Simulation summary

Al2O3 (alumina) in C2/c, no. 15 / r2SCAN / formation energy from the elements: -3.3 eV atom⁻¹ [measured: Al2O3 (phase not stated): formation enthalpy -400 kcal/mol, or -3.47 eV/atom (thermodynamic measurements)]
Hf3In2C2 in P-3m1, no. 164 / PBEsol / formation energy from the elements: -0.7 eV atom⁻¹
Ti7Sn3O20 in Cmmm / r2SCAN / formation energy from the elements: -2.9 eV atom⁻¹
Sc2HfO5 in P-1, no. 2 / r2SCAN / formation energy from the elements: -3.8 eV atom⁻¹
Ru2NbO6 in P-42_1m, no. 113 / r2SCAN / formation energy from the elements: -1.8 eV atom⁻¹
ordered GeSe0.2S0.8 in C2/m, no. 12 / HSEsol / formation energy from the elements: -0.2 eV atom⁻¹
Zn3As2S2 in I41/amd / r²SCAN+rVV10 / formation energy from the elements: -0.6 eV atom⁻¹
SrNdCoSi in P4/nmm, no. 129 / r²SCAN+rVV10 / formation energy from the elements: -0.5 eV atom⁻¹